Computed values

[r²SCAN+rVV10 shifted to the HSE06 gap] FrCuO in Cmcm: RI (long-wavelength limit) = 2.01, electronic dielectric constant = 4.05, refractive index at a wavelength of 589 nm = 2.24, double refraction at long wavelengths = 0.351, Δn at 589 nm = 0.777, energy at which direct absorption first reaches 1 per micrometre = 1.94 eV
[r²SCAN shifted to the HSE06 gap] Pa3NpN7 in #63: RI (long-wavelength limit) = 3.10, electronic dielectric constant = 9.61, refractive index at a wavelength of 589 nm = 3.46, double refraction at long wavelengths = 0.020, Δn at 589 nm = 0.008, energy at which direct absorption first reaches 1 per micrometre = 2.38 eV
[r²SCAN shifted to the HSE06 gap] SrAl2S4 in #70: RI (long-wavelength limit) = 2.08, electronic dielectric constant = 4.34, refractive index at a wavelength of 589 nm = 2.14, double refraction at long wavelengths = 0.061, Δn at 589 nm = 0.069, Abbe number V_d = 26
[r²SCAN+rVV10 shifted to the HSE06 gap] C11H14N4O9Zn in #2: RI (long-wavelength limit) = 1.69, electronic dielectric constant = 2.85, refractive index at a wavelength of 589 nm = 1.72, double refraction at long wavelengths = 0.274, Δn at 589 nm = 0.303, Abbe number V_d = 27